Simulation summary

zirconium diiodide (space group P63/mmc) (temperature: 600, bands: hse06, carriers: electrons, doping: 19) was studied in r2SCAN's bands fitted to HSE06's (with spin-orbit coupling), where its band gap of the bands used, in HSE06 with spin-orbit coupling equals 0.78 eV. CaAl2Si2-type BaCd2As2 (space group P-3m1) was studied in r2SCAN's bands fitted to HSE06's (with spin-orbit coupling), where its band gap of the bands used, in HSE06 with spin-orbit coupling equals 0.89 eV. Cu6HfTaTe7I (space group R3m) (temperature: 300, bands: hse06, carriers: electrons, doping: 19) was studied in r2SCAN's bands fitted to HSE06's (with spin-orbit coupling), where its band gap of the bands used, in HSE06 with spin-orbit coupling equals 1.73 eV. Within r2SCAN's bands fitted to HSE06's (with spin-orbit coupling), KTlIn2Se4 (space group I422) (temperature: 600, bands: hse06, carriers: electrons, doping: 19) is found to have a band gap of the bands used, in HSE06 with spin-orbit coupling of 2.62 eV.